1. reaction Ru(acac)3(g) + 12 O2(g) → Ru(s) + 15 CO2(g) + 21/2 H2(g), acac: acetylacetonate: RPBE//rev-vdW-DF2 (remark: this method missed its lab check, putting depositions too far uphill) electronic reaction energy -46.35 eV, reaction free energy with each gas at 1 bar (200 °C) -55.26 eV, reaction free energy with each gas at 1 bar (300 °C) -56.75 eV, reaction free energy with each gas at 1 bar (400 °C) -58.27 eV
2. reaction Rh(CH2CHCHCH2)Cp(g) + 18 HCOOH(g) → Rh(s) + 27 CO(g) + 29/2 H2(g) + 9 H2O(g): rev-vdW-DF2 (remark: this method missed its lab check, putting depositions too far uphill) electronic reaction energy 27.98 eV, reaction free energy with each gas at 1 bar (200 °C) 2.24 eV, reaction free energy with each gas at 1 bar (300 °C) -2.21 eV, reaction free energy with each gas at 1 bar (400 °C) -6.66 eV
3. reaction Mo(CO)6(g) + 2 SiH3CH3(g) → MoSi2(s) + 6 CO(g) + 2 H2(g) + 2 CH4(g): rev-vdW-DF2 (remark: this method missed its lab check, putting depositions too far uphill) electronic reaction energy 2.78 eV, reaction free energy with each gas at 1 bar (200 °C) -1.78 eV, reaction free energy with each gas at 1 bar (300 °C) -2.66 eV, reaction free energy with each gas at 1 bar (400 °C) -3.54 eV
4. reaction MoO2Cl2(g) + 2 NH3(g) → Mo(s) + N2(g) + 2 HCl(g) + 2 H2O(g): optB88-vdW//rev-vdW-DF2 (remark: this method missed its lab check, putting depositions too far uphill) electronic reaction energy 2.39 eV, reaction free energy with each gas at 1 bar (200 °C) 0.90 eV, reaction free energy with each gas at 1 bar (300 °C) 0.64 eV, reaction free energy with each gas at 1 bar (400 °C) 0.38 eV
5. reaction Ir(acac)3(g) + 45/4 O2(g) → Ir(s) + 9 CO2(g) + 6 CO(g) + 6 H2(g) + 9/2 H2O(g), acac: acetylacetonate: RPBE//rev-vdW-DF2 (remark: this method missed its lab check, putting depositions too far uphill) electronic reaction energy -38.85 eV, reaction free energy with each gas at 1 bar (200 °C) -49.03 eV, reaction free energy with each gas at 1 bar (300 °C) -50.85 eV, reaction free energy with each gas at 1 bar (400 °C) -52.69 eV
6. the reaction 3/2 [RhCl(CO)2]2(g) + 11 SiH3Cl(g) → Rh3Si4(s) + 7 SiCl2(g) + 6 CO(g) + 33/2 H2(g): optB88-vdW//rev-vdW-DF2 (remark: this method missed its lab check, putting depositions too far uphill) electronic reaction energy 6.75 eV, reaction free energy with each gas at 1 bar (200 °C) -4.57 eV, reaction free energy with each gas at 1 bar (300 °C) -6.67 eV, reaction free energy with each gas at 1 bar (400 °C) -8.78 eV
7. reaction Ir(C2H4)2Cp(g) + 1/2 [Al(N(CH3)2)3]2(g) → IrAl(s) + 2/3 CpH(g) + 3 CH3NCH2(g) + 8/3 C2H4(g) + 1/3 CH4(g): optB88-vdW//rev-vdW-DF2 (remark: this method missed its lab check, putting depositions too far uphill) electronic reaction energy 3.04 eV, reaction free energy with each gas at 1 bar (200 °C) -1.49 eV, reaction free energy with each gas at 1 bar (300 °C) -2.34 eV, reaction free energy with each gas at 1 bar (400 °C) -3.18 eV
8. reaction Ti(CH3)2Cp2(g) + 2 SiH4(g) → TiSi2(s) + 6 C2H4(g): r2SCAN+rVV10//rev-vdW-DF2 (remark: this method missed its lab check, putting depositions too far uphill) electronic reaction energy 0.92 eV, reaction free energy with each gas at 1 bar (200 °C) -1.13 eV, reaction free energy with each gas at 1 bar (300 °C) -1.63 eV, reaction free energy with each gas at 1 bar (400 °C) -2.12 eV